Calculated properties

U2SrS6 (P-31m) was studied in r2SCAN+rVV10, where its average Bader volume of Sr equals 20.2 Å^3, its average Bader volume of U equals 18.4 Å^3 and its average Bader volume of S equals 32.3 Å^3.

Within r2SCAN, AuRhTa2 (P4mm) is found to have an average Bader volume of Ta of 15.1 Å^3, an average Bader volume of Rh of 17.2 Å^3 and an average Bader volume of Au of 19.5 Å^3.

Li2PbSnI6 (R3) was studied in r2SCAN+rVV10, where its average Bader volume of Li equals 4.2 Å^3, its average Bader volume of Pb equals 27.4 Å^3, its average Bader volume of Sn equals 25.8 Å^3 and its average Bader volume of I equals 49.6 Å^3.

Within r2SCAN, ZnPbBP2O9 (P-1) is found to have an average Bader volume of Pb of 21.6 Å^3, an average Bader volume of Zn of 9.0 Å^3, an average Bader volume of B of 1.1 Å^3, an average Bader volume of P of 2.7 Å^3 and an average Bader volume of O of 14.6 Å^3.